1. Zn(OH)2·2H2O in C2: r2SCAN+rVV10 volume 8 Å³ per atom